First-principles data

cyclo[CCH(O)CH2CH2CCHCHCH]* → CHCHCCH(O)CH2CH2CCH* on Rh(100) by harmonic transition-state theory on optB88-vdW//rev-vdW-DF2 (remark: the same calculation in rev-vdW-DF2 missed its lab check on barriers) -> log₁₀ of the forward rate constant kf (s⁻¹) at 200 °C 5.1, log₁₀ of the forward rate constant kf (s⁻¹) at 300 °C 6.5, log₁₀ of the forward rate constant kf (s⁻¹) at 400 °C 7.6, log10(k_rev/s⁻¹) at 300 °C 1.6
InGaZnO4 (amorphous, low density, 5.24 g/cm³), O atom (neighbours Ga at 1.98 Å (which has 5 O), Ga at 2.05 Å (4 O), In at 2.08 Å (3 O); 2.33 Å from the defect) at an O vacancy with one H 2.5 Å away (charge 0; as H on metal; the missing O was bonded to 1 In, 1 Ga and 1 Zn; the metals nearest to the vacant site are In at 2.0 Å, Zn at 2.2 Å, In at 2.6 Å, Ga at 3.1 Å and Zn at 3.1 Å) by r2SCAN (remark: not checked against measurements; a learned potential made the glass; this form is never the stable one in HSE06) -> ¹⁷O Fermi contact term -19.1 MHz, principal ¹⁷O hyperfine coupling constant of smallest magnitude -7.2 MHz, intermediate-magnitude principal component of the oxygen-17 hyperfine interaction -7.9 MHz, largest-magnitude ¹⁷O A-tensor principal component -42.2 MHz
amorphous In-Ga oxide (In:Ga = 1:2), O atom (neighbours Ga at 1.91 Å (which has 4 O), Ga at 1.92 Å (3 O), In at 2.24 Å (6 O); H at 2.28 Å; 1.93 Å from the defect) at an O vacancy with one H 3.7 Å away (charge 0; as H on metal; the missing O was bonded to 3 Ga; the metals nearest to the vacant site are Ga at 1.7 Å, In at 2.2 Å, In at 2.3 Å, In at 3.0 Å and Ga at 3.4 Å) by HSE06 on r2SCAN geometries (remark: a learned potential made the glass; this form is never the stable one in HSE06) -> s contribution to the local spin moment in the PAW sphere 0.009 electrons, p component of the local spin magnetization in the PAW sphere 0.057 electrons
alpha-quartz silica, Al-Sn pair (Al_{Si}–Sn_{Si}), net spin 2 μB at charge +1 and 1 μB at charge 0, in a metastable form at charge 0 by HSE06 (remark: from an extrapolated curve; such barriers missed their lab check, and real ones can be far lower) -> classical barrier to hole trapping by the defect in charge state 0, from configuration-coordinate curves 0.19 eV, Marcus hole-capture barrier, q = 0 0.21 eV
aminated monoclinic HfO2(001), with 3.8 bridging NH2 and 3.8 bridging OH per nm², O atom (in CHO2; bonded to C, and to Hf of the surface) of reacted HCOOH (split into CHO2 (on Hf) and H (on N)), coverage 0.95 per nm² by PBEsol ΔSCF on r2SCAN+rVV10 geometries (remark: not checked against measurements; the surface is metastable, as it has a lower form; other products may be lower) -> ΔBE(O 1s) vs. O bonded to C in HCOOH(g) -1.89 eV
V_O near the HfO2/Si(001) interface, 2.7 Å into the amorphous HfO2 from interface 1, the upper (001) face of Si against HfO2 by TASK (remark: one site in one model; one charge is only metastable; the same calculation in HSE06 missed its lab check) -> +1/0 CTL with respect to the VBM of Si 1.28 eV
one S atom on free-standing graphene with a trivacancy by RPBE-D3(0) on r2SCAN+rVV10 geometries (remark: barely checked against measurements) -> adsorption energy at the most favorable site (isolated-atom reference, positive if exothermic) 5.44 eV, energy relative to an adatom on the pristine sheet, at its deepest site -4.83 eV
2H-molybdenum disulfide in P63/mmc, C-Re pair (C_{S}–Re_{Mo}), 2H polytype, at the measured lattice, charge 0, Cs symmetry, local vibrational mode: the 3rd highest of 3 by r2SCAN -> change in harmonic wavenumber when the defect's carbon-12 atom is replaced by carbon-13 -20.8 1/cm
O vacancy with extra H near the In-terminated InP(001)/Al2O3 interface, 0.1 Å into the amorphous Al2O3 from interface 1, the upper cation-terminated (001) face of InP against Al2O3 by r2SCAN (remark: one site in one model; includes a wider rearrangement of the stack; the passivant doesn't stay bonded at the defect; a nearby site is lower; a lower state of another sort isn't counted; not checked against measurements) -> Eb vs. free H atom (EF = Ev + Eg/2 in InP, > 0 if bound) 3.34 eV
W diffusion in bulk Mo by r2SCAN (remark: this method missed its lab check) -> E(substitutional W) − E(most stable W state there) 0.00 eV, ΔE(W_Mo–V_Mo) vs. the lowest-energy W configuration there 3.06 eV
added bromine atom in amorphous Ta36Si14N50, mean over cells, without zero-point energy by PBEsol on rescaled r2SCAN geometries (remark: not checked against measurements; a most stable site has a host atom moved to another place, and a lower one may have been missed; one hop may have a higher saddle; an unconverged hop may be higher; leaves out a cell with no converged saddle; for H in metallic glasses such barriers are mostly above the measured ones; a learned potential made the glass) -> diffusion activation energy ED 4.16 eV
bare Ta(110), surface Ta atom (bonded to H and 10 Ta, and to N of the adsorbate; 0.1 Å above the adsorbate-free surface's top heavy atom) beside reacted SiMe2(NMe2)2 (split into C4H12NSi (on Ta), C2H5N (on Ta) and H (on Ta)), coverage 0.81 per nm² by RPBE ΔSCF on r2SCAN+rVV10 geometries (remark: its lab check passed, but had no case like this; other products may be lower) -> Ta 4f7/2 BE (vs. EF, one-point calibration to experiment) 22.18 eV, XPS chemical shift of Ta 4f7/2 from the substrate component 0.62 eV
Si(110) surface capped with one H per outermost atom and then modified by adding HF at an areal density of 2.4 nm⁻², recoil ejection of SiF3 from the surface, kick along the outward normal to the group SiF3 as a whole, which has 1 Si-Si bond to the surface and whose Si lies 0.95 Å below the highest atom, 1.25 nm² cell at 0 K by r2SCAN -> length of its Si-Si bond to the surface (before the kick) 2.33 Å, pre-kick mean Si-F bond length in the group 1.59 Å, Σq_Bader of the group before the kick -0.40 e
a-Si3N4 with F and NH after structural rearrangement, one impact of a neutral 5 eV O atom, incident along the normal, aimed at a point 0.1 Å from the highest Si atom, on a line that passes 0.69 Å from F 0.6 Å above the top and 0.10 Å from Si 0.8 Å below the top, slab at 0 K by PBEsol on r2SCAN geometries (remark: not checked against measurements; one trajectory, not a mean; a learned potential made the glass) -> ΔE_final of the relaxed O-holding slab and everything that left it, at rest, relative to the untouched slab plus free O -3.47 eV
the reaction CH3OH* → CH2OH* + H* on Ru(10-15) precovered with 1.2 dmpd per nm², 1.69 nm² cell, dmpd: 2,4-dimethylpentadienyl by harmonic transition-state theory on r2SCAN+rVV10//rev-vdW-DF2 (remark: the same calculation in rev-vdW-DF2 missed its lab check on clean surfaces' barriers; any barrier to entering the layer is left out) -> log10 of the unblocked reaction probability per gas-surface encounter at 300 °C (no blocking by the layer) 0.0
the aqueous cleavage of the Si-O bond of Si(OH)F2-OSi(OH)3 (a cluster model of SiO2) by H2F3⁻, 3 further explicit waters, etchant at 1 mol/L, an alternative to the lowest path found, associative path by ωB97M-V/SMD//B3LYP-D4 (remark: this method missed its lab check) -> Gibbs energy of activation at 25 °C taken as the largest increase from the reactants or any preceding minimum 28.9 kJ/mol